Simulation summary

Q: What does HSE give for orthorhombic calcium bismuth antimonide Ca2BiSb2 [Immm] ((100) in-plane biaxial strain of +1.2%) (remark: without LO-TO splitting)?
A: The highest zone-center phonon is 179 cm⁻¹.

Task: estimate the GGA-PBEsol result for hexagonal titanium copper gallium carbide Ti4CuGaC2 [P-6m2] (remark: without LO-TO splitting).
Answer: highest zone-center phonon 648 cm⁻¹